- Cd1 Cu2 S2 Se2 Sn1 (Fmm2), Ga atom occupying a Sn lattice site, substituted fraction x = 1/4: DFT-HSE06 (remark: doubtful) computed widest gap near the Fermi level 0.988 eV
- Ga7AlTe2Se6 (P3m1), Cd substituting for Ga (site 3 of 7), 1 in 28: DD-RSH-CAM computed widest gap near the Fermi level 1.014 eV, computed gap between filled and empty levels 0.382 eV, largest spin moment on one atom 0.114 μB
- Mn1 Ni4 P3 Y2 (P-4m2), neutral vacancy on the P sublattice (4-fold site), 40 atoms per supercell: DFT-HSE06 density of states within about 0.4 eV of the Fermi level 0.397 states/eV per atom, spin polarisation near the Fermi level 1.49 %, net spin moment of the cell 17.36 μB, largest spin moment on one atom 4.081 μB
- MnCu2O5 (C2/m), neutral Cu-on-Mn antisite, 32-atom cell: r2SCAN+rVV10 density of states within about 0.4 eV of the Fermi level 0.517 states/eV per atom
- Al2 Au1 Ga1 La1 (Imm2): DFT (LDA) density of states within about 0.2 eV of the Fermi level 0.271 states/eV per atom
- Pd1 Rh4, (001)-oriented slab, approximately 14 Å thick, {110} in cubic notation, with cobalt replacing the outermost rhodium: DFT-HSE06 density of states within about 0.2 eV of the Fermi level 0.488 states/eV per atom, spin polarisation near the Fermi level -44.36 %, largest spin moment on one atom 2.428 μB
- Rh3 V2(010) (Immm), 7.1 Å thick layer: optB88-vdW computed band gap 0.00 eV
- Ag1 Mn1 Se2 (P-3m1): SevenNet-0 (machine-learned potential) bulk modulus 62 GPa
- Ta5Mo2 (C2/m), (001) surface, 7.2 Å film: DFT-r2SCAN work function 3.72 eV
- Zn2SiO4 (I-42d): DFT (LDA) computed widest gap near the Fermi level 2.708 eV, computed gap between filled and empty levels 2.708 eV [experiment: Zn2SiO4 (willemite, R-3): band gap = 5.4 eV]
- Al2 Rh1(10-10) (P-62m), 6.1 Å thick layer: r2SCAN+SOC work function 4.63 eV
- N5 Nb2 Zr3 (C2/m): DFT-PBEsol (remark: without LO-TO splitting) top optical phonon 563 cm⁻¹